* rhombohedral ordered Cd$_{0.75}$Zn$_{0.25}$Se$_{0.5}$Te$_{0.5}$ [R3m]: PET-OMat-S (machine-learned potential) lowest zone-center optical phonon frequency (negative if imaginary) 25.92 cm^-1
* tetragonal Ca$_{4}$AsSe$_{2}$Cl [I4/mmm]: GGA-PBEsol volume per atom 25 Å^3/atom